First-principles data

- gaseous In(CH3)3: RPBE//r2SCAN+rVV10 (remark: only r2SCAN+rVV10 has a lab check's verdict) energy of dimerization per dimer, negative for a bound dimer 0.20 eV
- gaseous Al(CH3)3: r2SCAN+rVV10 energy of dimerization per dimer, negative for a bound dimer -1.12 eV
- gaseous GaF(OCH3)2: HSE06-D3(BJ)//r2SCAN+rVV10 (remark: only r2SCAN+rVV10 has a lab check's verdict) energy of dimerization per dimer, negative for a bound dimer -2.21 eV